[DFT-PBEsol] SnHfTe4 (#156), 2:2 superlattice: volume = 30.2 Å³/atom